Simulation summary

Formula & Space group & System & Functional & Remark & Result \\
\hline
bare Co(0001) surface & - & surface Co atom (bonded to 2 H and 9 Co; 0.1 Å above the adsorbate-free surface's top heavy atom; one of 2 alike) beside reacted H2 (split into 2 × H (on Co)), θ = 1.19 nm⁻² & r2SCAN on r2SCAN+rVV10 geometries & other products may be lower & initial-state Bader charge of Co (no core hole) 0.14 e; Q$_{Bader}$ of Co (final state, incl. core-hole charge) 0.01 e; on-site spin magnetic moment μ$_s$ of Co (ground state, no core hole) 1.76 μB; spin moment on the cobalt atom in the core-hole final state 0.40 μB \\
excess nitrogen atom in a-WSi$_2$ & - & most stable site in one supercell, with Si atoms at 1.72, 1.74 and 1.76 Å & r2SCAN & a learned potential made the glass & Bader charge on N -2.30 e; approximate partial volume of N 7.4 Å^3; maximum atomic displacement in the host (occurring for Si) 0.39 Å \\
a-In-Zn-O (cation ratio In:Zn = 1:3) & - & O atom (bonded to 4 Zn; 3.04 Å from the defect) at an O vacancy (charge +2; the missing O was bonded to 2 In and 1 Zn; nearest metals In at 2.3 Å, Zn at 2.3 Å, In at 2.7 Å, Zn at 2.8 Å and Zn at 2.9 Å) & r2SCAN & such values missed their lab check; a learned potential made the glass; the sign means little, as η is near 1 & nuclear quadrupole coupling constant C_Q of ¹⁷O 3.11 MHz; electric-field-gradient (EFG) asymmetry η 0.94 \\
ordered PtCd$_{0.5}$Zn$_{0.5}$ & P4/mmm, #123 & J ⟂ [1$\bar{1}$0] within the (111) surface plane, single crystal, Fuchs-Sondheimer-type diffuse surfaces with p = 0 & r2SCAN + a Boltzmann size-effect model & not checked against measurements; its bulk resistivity comes from a calculation that missed its lab check & resistivity at 295 K for a film thickness of 5 nm 11.2 μΩ cm; resistivity at 295 K for a film thickness of 10 nm 7.32 μΩ cm; resistivity at 295 K for a film thickness of 20 nm 5.13 μΩ cm \\
the reaction Ru(CH3C(O)CC(CH3)O)* → Ru* + CH3C(O)CC(CH3)O* on Al-terminated RuAl(100) & - & - & optB88-vdW//rev-vdW-DF2 & this method puts whole depositions too far uphill & reaction energy relative to isolated adsorbed species, without coadsorbate interactions -0.44 eV \\
indium antimonide (InSb) & - & $\mathrm{Fe_{i}}$ center, under the most favourable growth conditions for the dopant, Δμ_Fe = 0 eV relative to the elemental phase & r2SCAN+rVV10 with HSE06 band edges & an unsure finite-size correction; a lower state may be missing; not checked against measurements & formation energy (charge +2, Fermi level at VBM) 1.63 eV; formation energy (charge +1, Fermi level at VBM) 1.66 eV; defect formation energy at mid-gap 1.84 eV \\
second intermediate in the aqueous cleavage of the Si-N bond of Si(OSiH3)(NH2)2-NHSiH3 (a cluster model of silicon oxynitride) by OH⁻ & - & 3 further explicit waters, etchant at 1 mol/L, associative path; at this point: adduct & B3LYP-D4/C-PCM & - & interatomic distance r(Si-N) for the bond to the departing group 2.032 Å \\
Ir-Al compound IrAl & Pm$\bar{3}$m, #221 & $\mathrm{V_{Al}}$ center & RPBE + transition-state theory with r2SCAN vibrations & the same calculation in r2SCAN missed its lab check on diffusion in compounds & log10 of the defect diffusion coefficient in cm²/s at 300 °C -20.4 \\
m-ZrO$_2$ (100) slab in vacuum (P21/c, 6 cation layers) & - & NH$_3$ coverage of 2 per 28 Å² on each side & r2SCAN+rVV10 & not checked against measurements & surface stress component parallel to the 5.23 Å lattice vector (positive = tensile) -0.36 N/m; in-plane surface stress normal to the 5.23 Å lattice vector (positive = tensile) 0.34 N/m; absolute value of the shear surface stress τ$_{xy}$ with x parallel to the 5.23 Å lattice vector 0.00 N/m \\
Nb on W's site in free-standing monolayer WSe2 (2H) under 4% biaxial tension & - & - & dielectric-dependent range-separated hybrid r2SCAN & a charge is only barely stable & equilibrium charge state at midgap -1 e; most positive stable charge state 1 e; most negative stable charge state -1 e \\
the reaction CCHCHCHCCH2CH2CO* → CCHCHCHCCHCH2CO* + H* on Rh(211) & - & - & harmonic transition-state theory on RPBE//rev-vdW-DF2 & - & 200 °C forward rate constant, log10(k/s⁻¹) 4.5; 300 °C forward rate constant, log10(k/s⁻¹) 5.9; 400 °C forward rate constant, log10(k/s⁻¹) 6.9; log10 of the reverse rate constant in s⁻¹ at 300 °C, per site at unit coverages 5.4 \\
pristine NiSi(010) in the Pnma setting with b as the smallest lattice parameter & - & Al atom (bonded to 2 C and Cl, and to 2 Ni of the surface) of intact adsorbed AlMe2Cl, θ = 0.89 nm⁻² & r2SCAN ΔSCF on r2SCAN+rVV10 geometries & not checked against measurements; the thin slab distorts; the surface is metastable, as it has a lower form; at best metastable, as a reacted form is lower & Al 2p3/2 core-level shift (CLS) referenced to Al coordinated by 2 C and Cl in the free AlMe2Cl molecule, aligned to the vacuum level by adding the adsorbate-free surface's work function -2.54 eV; initial-state part of the Al 2p3/2 shift (relative to Al bonded to 2 C and Cl in gaseous AlMe2Cl, after adding the adsorbate-free surface's work function) 0.33 eV; final-state (screening) part of the Al 2p3/2 shift (relative to Al bonded to 2 C and Cl in gaseous AlMe2Cl, after adding the adsorbate-free surface's work function) -2.87 eV \\
bare (10$\bar{1}$0) face of AlN & - & C atom (bonded to H, 2 C and Ru; one of 5 alike) of intact adsorbed RuCp2, θ = 1.08 nm⁻² & HSE06 ΔSCF on r2SCAN+rVV10 geometries & not checked against measurements; partly dissociated, with a bond stretched by over 18% & core-level C 1s binding-energy shift (relative to C bonded to H, 2 C and Ru in gaseous RuCp2) 0.80 eV \\
reactant complex of the gas-phase ligand exchange CuI + SiH3N(CH3)2 → Cu(N(CH3)2) + SiH3I & - & spin-zero state & PW6B95-D3(BJ)//ωB97X-D3(BJ) & not checked against measurements & 298 K enthalpy referenced to the isolated reactants -132.7 kJ/mol \\
boron substituting for aluminum at the 180-degree domain wall on (11$\bar{2}$0) in wurtzite AlN & - & a-plane (armchair) inversion domain boundary, q = 0, one defect in every 107 Å² of boundary, no bowing during motion & PBEsol on r2SCAN+rVV10 geometries & not checked against measurements & E$_a$ for the wall step through the defect, easier direction 1.856 eV; E$_a$ for the wall step through the defect, harder direction 1.856 eV; overall energy barrier for the domain wall to pass the defect, easier direction 2.067 eV; E$_a$ for domain-wall motion past the defect (overall, hard direction) 2.067 eV; barrier to domain-wall motion in the defect-free reference, same wall area 1.873 eV \\
interstitial O in amorphous Ga-Zn oxide (Ga:Zn = 1:5) & - & at a site where it rests at charge 0 as a peroxide ion, with O bonded to Zn at 2.03 Å, Zn at 2.04 Å, Zn at 2.06 Å, and O bonded to Zn at 1.93 Å, Zn at 2.10 Å, Fermi level at the conduction band minimum, against ½O2 & DD-PBE0 & a learned potential made the glass; not checked against measurements, and a related check on crystals missed; one site in one model & energy of formation for charge state 0 0.61 eV; energy of formation for charge state -2 -2.15 eV \\